Computed values

| Crystal | Symmetry | Method | ΔEf [eV atom⁻¹] | lab value |
|---|---|---|---|---|
| Pd14GaSn | P4/mmm | r2SCAN | -0.25 | - |
| 14H-SiC | P3m1, No. 156 | r2SCAN | -0.30 | SiC (3C, F-43m): formation enthalpy -66.9 kJ/mol, or -0.347 eV/atom (300 K) |
| AlTaOs2 | Fm-3m, No. 225 | r2SCAN | -0.65 | - |
| Sn2Sc6O | P-3m1, No. 164 | r2SCAN | -1.16 | - |
| Nb3B4 | Immm, No. 71 | r2SCAN | -0.84 | - |
| MnCaC | P4/nmm, No. 129 | r2SCAN | -0.10 | - |
| L12 Cu3Pd | Pm-3m, No. 221 | r2SCAN | -0.10 | - |
| Ni9Fe2Sb | P-3m1, No. 164 | r2SCAN | -0.09 | - |
| fayalite (Fe2SiO4) | - | r²SCANh | -2.18 | formation enthalpy -1479.9 kJ/mol (fayalite, 298 K) |
| Ga2Mg2Te5 | P-3m1, No. 164 | r²SCANh | -0.70 | - |
| PdHf3C | Cmcm, No. 63 | r2SCAN | -0.78 | - |
| GaNi6Si | Fm-3m, No. 225 | r2SCAN | -0.35 | - |
| TiScSb | P4/nmm, No. 129 | r²SCAN+rVV10 | -0.83 | - |
| wurtsalt ZrZnN2 | - | r²SCAN+rVV10 | -1.18 | - |
| PbZrSc | P4/nmm, No. 129 | r2SCAN | -0.48 | - |
| Ag2SrGeSe4 | I222, No. 23 | r²SCAN+rVV10 | -0.79 | - |
| melilite-type Be2Y2SiO7 | - | r2SCAN | -3.45 | - |
| RbPrTe4 | P4/nbm | r2SCAN | -1.15 | - |
| AuSrBaSi3 | Fmmm, No. 69 | r2SCAN | -0.67 | - |
| T′-La2CuO4 | I4/mmm | r2SCAN | -2.84 | - |
| GaCuSeS | Pmm2, No. 25 | r2SCAN | -0.62 | - |
| Cu6YO8Cl | Fm-3m, No. 225 | r2SCAN | -1.28 | - |
| Ba2Mn2Bi2O | P63/mmc | r²SCAN+rVV10 | -1.27 | - |
| Mg2VF6 | P42/mnm | r²SCAN+U | -3.56 | - |